First-principles data

Mg5RhIn2 [I4/mmm]; r2SCAN; nearest neighbours (Mg–Mg) 2.86 Å; nearest neighbours (Mg–Rh) 2.86 Å; nearest neighbours (In–In) 3.12 Å
CuMnO3 [P-1]; r²SCAN+U shifted to the HSE06 gap; refractive index at long wavelengths 2.60; electronic permittivity 6.76; refractive index at 589 nm 2.85; birefringence at long wavelengths 0.169; birefringence at 589 nm 0.298; onset of direct absorption at 1 per μm 2.47 eV
Sr3Cu2Ga9 [Immm]; r2SCAN; absorption of a small sphere in water (400 to 700 nm) 13 μm²/μm³; absorption of a small sphere in water (700 to 1350 nm) 4.1 μm²/μm³
Li2HfI6 [R-3]; HSE06; calculated band gap 3.01 eV
MgZrSe2 [P6_3/mmc]; r2SCAN; bulk modulus 90 GPa
Sc2Co5GaB2 [P4/mbm]; r2SCAN; log moment slope with log volume 4.55; hydrostatic bulk modulus 185 GPa
La3Ni2Al3 [Cmcm]; r2SCAN; elastic constant (C44) 16.4 GPa; elastic constant (C55) 30.2 GPa; elastic constant (C66) 17.5 GPa
Mo4Rh5Zn [P4/mmm]; r2SCAN (remark: metallic, and in good metals electrons carry most of the heat); bulk over shear modulus 1.91; longitudinal sound speed 6.33 km/s; transverse sound speed 3.51 km/s; mean sound speed 3.91 km/s; Debye temperature 480 K; minimum lattice thermal conductivity 1.3 W/(m K)
Li2CuHgF6 [P2_1/c]; r2SCAN; energy above hull 49 meV/atom; cohesive energy 3.54 eV/atom; density 5.65 g/cm³; formation energy with spin-orbit coupling -2.251 eV/atom
Bi7Ta3O18 [P1]; r2SCAN; shear modulus 48.5 GPa; Young's modulus 122 GPa; Poisson ratio 0.25; density 9.28 g/cm³; hydrostatic bulk modulus 68.0 GPa; universal anisotropy index 2.0 [experimental value: Bi7Ta3O18 (phase not stated): density = 9.395 g/cm³ (from XRD lattice parameters)]
Mg7Rh [R-3m]; r2SCAN; states at the Fermi level per eV per atom of its element (Rh 4d) 0.52
Ca2YMgS4 [P2/m]; r2SCAN; plasma frequency 3.53 eV; rms Fermi velocity 6.66 ×10⁵ m/s; resistivity times mean free path 26.5 ×10⁻¹⁶ Ω m²; lowest plasma frequency 3.16 eV; highest plasma frequency 3.88 eV; resistivity times mean free path along best axis 23.5 ×10⁻¹⁶ Ω m²
LaZnPO [P4/nmm]; r²SCAN shifted to the HSE06 gap; refractive index at 589 nm (across c) 3.17; refractive index at 589 nm (along c) 2.89
C16H20Mo6N6NiO22 [P-1]; r²SCAN+rVV10; mean Bader basin volume (Ni) 8.6 Å³; mean Bader basin volume (Mo) 9.2 Å³; mean Bader basin volume (C) 10.4 Å³; mean Bader basin volume (O) 15.2 Å³; mean Bader basin volume (N) 12.2 Å³; mean Bader basin volume (H) 4.1 Å³
ScAu7Zn5 [Imm2]; r2SCAN; field gradient Vzz (Sc) -1.85 ×10²¹ V/m²; field gradient's asymmetry (Sc) 0.23; quadrupole coupling size (Sc) 9.83 MHz; highest NQR line (Sc) 2.09 MHz
Sr3PbNiO6 [R-3c]; r²SCAN+U; electrons per atom (filled shells, O 2p) 5.2; band centre from the valence band top (filled shells, O 2p) -2.05 eV